1. CuP2Zr (100) surface in P4/nmm, tetragonal, 8.9 Å thick: BLYP (remark: doubtful) DOS within ~0.2 eV of EF 0.376 states/eV per atom
2. AgAl9CuTi in P4mm, tetragonal, Cd(Al) (next to 8 Al, 2 Cu and 2 Ti), substitution level 1/36: TM (remark: doubtful: it includes the strain energy of another functional's geometry) substitutional energy 0.51 eV
3. Co2VSi2 in I4/mmm: r2SCAN+rVV10 DOS within ~0.4 eV of EF 0.690 states/eV per atom
4. Nb5W3 in P4/mmm, neutral W vacancy (site 1 of 2), 32-atom cell, Nb-rich: PET-OMat-S (machine-learned potential) defect formation energy 2.53 eV
5. BaCuO5Pr2 in P4/mbm, tetragonal, F(O) (4-fold site), substitution level 1/20: PBEsol unit-cell parameter a 6.600 Å, unit-cell parameter c 5.814 Å, average distance from the dopant site to its 4 nearest neighbors 2.536 Å, lattice volume change on a per-atom basis 0.765 %
6. tin sesquioxide in R-3, rhombohedral, two-dimensional (2D) nanosheet, 1-layer: SOGGA electron band mass 0.75 mₑ
7. Sr2Au2Sb in C2/m: HSE06 DOS within ~0.4 eV of EF 0.389 states/eV per atom
8. Ni8Sn2Sb in Immm: rev-vdW-DF2 (remark: doubtful: it includes the strain energy of another functional's geometry) formation energy from the elements -0.15 eV atom⁻¹
9. Sc4C3 in I-43d, Ti substituting for Sc, 1 in 32: HSE06 calculated widest band gap in the vicinity of the Fermi level 0.938 eV, calculated occupied-unoccupied gap 0.000 eV
10. CoIr8 in I4/mmm, tetragonal: r²SCAN mean atomic volume 13.8 Å³/atom
11. As3Bi6SbSe4 in P1, triclinic: PBEsol mean atomic volume 28.9 Å³/atom
12. Au7Cu2 in P-62m, (10-10) surface, 13.3 Å film: r²SCAN DOS within ~0.2 eV of EF 0.259 states/eV per atom